| compound | symmetry | case | method | remark | result |
|---|---|---|---|---|---|
| Al₃Cu₂NiY₃ | #189 | - | optB86b-vdW | - | theoretical band gap 0.00 eV |
| AgClSrTe | #129 | - | DFT (PBEsol) | without LO-TO splitting | highest phonon wavenumber at q = 0 (without LO–TO splitting) 232 1/cm |
| Li₂O₄PTl | #121 | uniaxial [100] strain of -0.5% | DFT (PBEsol) | - | strain energy Es 0.072 meV per atom; uniaxial stress (tension positive) -0.249 GPa |
| ordered Cd₀.₂₅Hg₀.₅Zn₀.₂₅S | #156 | - | DFT (PBEsol) | - | lowest zone-centre optic mode frequency (negative when imaginary) 22.24 1/cm; average κL at 300 K 1.712 W/mK; phonon thermal conductivity perpendicular to the c-axis at 300 K 1.958 W/mK; orientation-averaged phonon thermal conductivity at 300 K for isotopically pure material 1.731 W/mK |
| ordered In₀.₈Ga₀.₂P₀.₈As₀.₂ | #44 | - | DFT (PBEsol) | - | reciprocal of the direction-averaged inverse hole effective mass 0.096 m0; G_Hill 33.42 GPa; Hill Young's modulus EH 85.97 GPa; isotropic Poisson ratio (VRH) 0.286; Vickers hardness HV from an empirical formula 5.046 GPa |
| Mg₃Pt₂Sc₃ | #189 | - | optB88-vdW | - | ΔHf -0.73 eV per atom |
| rock-salt NbC | Fm-3m | - | r2SCAN meta-GGA | - | D(E) averaged from about 0.2 eV below to about 0.2 eV above EF 0.351 states/eV per atom; mean Fermi velocity ⟨vF⟩ 8.437 10⁵ m/s; Drude plasma energy ħω_p averaged over directions 7.658 eV; ρ × λ (directional average) 7.175 10⁻¹⁶ Ω m² |
| Ba₂K₅S₆Y | #12 | - | r2SCAN meta-GGA | - | ΔHf -1.66 eV per atom |
| Cd₄Hg₂STe₅ | #156 | (0001) biaxial strain, ε = -2% | HSE06 hybrid DFT | - | theoretical min. direct gap 0.331 eV; strain energy Es 6.833 meV per atom; average in-plane stress (σxx + σyy)/2 (tensile > 0) -1.649 GPa |
| Li₄S₄Zr | #121 | - | HSE06 hybrid DFT | - | ΔHf -1.47 eV per atom |
| CaKO₄RbSn | #10 | (001) biaxial strain, ε = +1.5% | r2SCAN+rVV10+SOC | - | strain energy Es 4.390 meV per atom; average in-plane stress (σxx + σyy)/2 (tensile > 0) 3.021 GPa |
| Mg₂Pt₃Zn₃ | #38 | - | PET-MAD-S 1.6 (machine-learned potential) | - | V/N 15.4 Å³/atom |
| As₃B₄Ga₂Sb₃ | #156 | (0001) biaxial strain, ε = -1% | r2SCAN meta-GGA | without LO-TO splitting | highest phonon wavenumber at q = 0 (without LO–TO splitting) 659 1/cm |
| Au₂La₃Ni₂ | #12 | - | DFT (PBEsol) | - | a-axis length 11.06 Å; lattice parameter b 3.923 Å; c lattice constant 7.965 Å; mass per unit volume 9.574 g cm⁻³; average nearest-neighbor distance 2.698 Å; angle β between the conventional lattice vectors a and c 111.3 degrees |
| BePbSb₄SnZn | #82 | - | HSE06 hybrid DFT | - | V/N 30.3 Å³/atom |
| BrCdNSr | #166 | - | r2SCAN+D3(BJ) | - | electron effective mass m* 0.22 m0 |